Simulation summary

1. C2H5 adsorbed on Ir(100): r2SCAN+rVV10//rev-vdW-DF2 (remark: the same calculation in rev-vdW-DF2 missed its lab check) formation energy referenced to gas-phase CH₄ and H₂ 0.60 eV